Task: estimate the r2SCAN meta-GGA result for a (131) slab of orthorhombic InCl (indium(I) chloride) in Cmcm (remark: perhaps lowered by a distortion).
Answer: surface energy 0.1 J/m2

Task: estimate the r2SCAN meta-GGA result for tetragonal Ba4As2Te(100) in I-42d.
Answer: surface energy 0.5 J/m2

Q: What does r2SCAN meta-GGA give for the (13-1) surface of In8Ga16AsN23 in Pm?
A: The surface energy is 1.5 J/m2.

Q: What does r2SCAN meta-GGA give for the (111) surface of Cs6CaGe8 in Pa-3?
A: The surface energy is 0.2 J/m2.

Q: What does r2SCAN meta-GGA give for a (110) slab of orthorhombic FeAs2 (iron diarsenide) in Pnnm (ISPIN = 1)?
A: The surface energy is 1.7 J/m2.

Q: What does r²SCAN+rVV10 give for monoclinic NaNbS6(110) in Cc?
A: The surface energy is 0.2 J/m2.

Task: estimate the r2SCAN meta-GGA result for rhombohedral ordered Sn0.5Ge0.5Te0.5S0.5(10-14) in R3m.
Answer: surface energy 0.2 J/m2

Task: estimate the r2SCAN meta-GGA result for monoclinic MnRhB2(100) in P2_1/c.
Answer: surface energy 1.8 J/m2

Q: What does r2SCAN meta-GGA give for monoclinic Na8Th3ZrTe12(001) in C2?
A: The surface energy is 0.3 J/m2.

Task: estimate the r²SCAN+rVV10 result for tetragonal AgMgCdAlTe4(103) in I-4.
Answer: surface energy 0.5 J/m2

Q: What does r²SCAN+D4 give for a (103) slab of monoclinic SbSeBr (antimony selenobromide) in P2_1/m?
A: The surface energy is 0.2 J/m2.

Task: estimate the r2SCAN meta-GGA result for orthorhombic Mg2ThS4(111) in Pnma.
Answer: surface energy 0.7 J/m2

Task: estimate the r2SCAN meta-GGA result for the (111) surface of BeBCN3 in C2221 (remark: may be polar).
Answer: surface energy 2.8 J/m2

Task: estimate the r²SCAN+rVV10 result for the (114) surface of La2CuN3 in Immm (another cut).
Answer: surface energy 1.2 J/m2

Q: What does r2SCAN meta-GGA give for the (010) surface of GaSiAs in Imm2?
A: The surface energy is 0.7 J/m2.

Q: What does r2SCAN meta-GGA give for the (100) surface of TlAg47S24 in Amm2?
A: The surface energy is 0.3 J/m2.

Task: estimate the r2SCAN meta-GGA result for monoclinic Sc2Rh3Al9(010) in C2/c.
Answer: surface energy 1.7 J/m2

Q: What does r2SCAN meta-GGA give for monoclinic Ti5NbC4(100) in C2/m?
A: The surface energy is 1.8 J/m2.

Task: estimate the r2SCAN meta-GGA result for cubic TiVW2(111) in Fm-3m.
Answer: surface energy 2.8 J/m2

Task: estimate the r2SCAN meta-GGA result for the (110) surface of Nb5Co in Cmmm (no spin).
Answer: surface energy 2.5 J/m2

Task: estimate the r²SCAN+rVV10 result for monoclinic HfTaSe4(001) in P2/m.
Answer: surface energy 0.2 J/m2

Task: estimate the r2SCAN meta-GGA result for orthorhombic Ba6Cu4Sc3InO10Se4(113) in Amm2.
Answer: surface energy 0.8 J/m2

Task: estimate the r²SCAN+rVV10 result for the (10-14) surface of La2BiS in R-3m.
Answer: surface energy 0.7 J/m2

Q: What does r2SCAN meta-GGA give for triclinic KLa4AlTiTa4O20(001) in P-1?
A: The surface energy is 0.1 J/m2.

Q: What does r²SCAN+rVV10 give for rhombohedral ZnMnTe2(01-15) in R3m (remark: may be polar)?
A: The surface energy is 0.6 J/m2.

Q: What does r²SCAN+U give for the (111) surface of AlWO4 in P21/c?
A: The surface energy is 1.5 J/m2.

Task: estimate the r2SCAN meta-GGA result for hexagonal Zr2Sn(11-20) in P6_3/mmc.
Answer: surface energy 1.4 J/m2

Q: What does r2SCAN meta-GGA give for a (021) slab of orthorhombic CaAl2O4 (monocalcium aluminate) in Pmmn?
A: The surface energy is 1.4 J/m2.

Q: What does DFT (PBEsol) give for hexagonal HfTi2SbN2(0001) in P6_3/mmc?
A: The surface energy is 1.1 J/m2.

Q: What does r2SCAN meta-GGA give for hexagonal Nb2Co3Ge(10-12) in P6_3/mmc?
A: The surface energy is 2.5 J/m2.

Task: estimate the r2SCAN meta-GGA result for tetragonal ScTiRu4AlSi(001) in P4/mmm.
Answer: surface energy 2.1 J/m2

Task: estimate the r2SCAN meta-GGA result for the (010) surface of TaW2Co2NiB3 in Pnma (no spin).
Answer: surface energy 4.0 J/m2